First-principles data

Formula  Space group  Theory  Calculated density [g/cm^3]  Formation energy with respect to competing phases [meV/atom]  DOS at the Fermi level [per eV per atom]
SbTeSe$_3$  P2$_1$/m, #11  optB86b-vdW  5.43  102  0.36